- cubic ordered LiBr₀.₇₅Cl₀.₂₅ (Pm-3m): PBE (remark: without LO-TO splitting) ω_max(Γ) 206 cm^-1
- trigonal RuCoNiSi₆ (P3m1), -0.75% biaxial strain in the (0001) plane: optB88-vdW DOS within ~0.2 eV of EF 0.386 states/eV per atom
- monoclinic Ba₃Co₂Ge₄O₁₄ (C2): PBE+U maximum local spin moment 3.040 Bohr magnetons
- orthorhombic GeTiO₄ (Pmmm): r2SCAN computed VBM–CBM gap 1.91 eV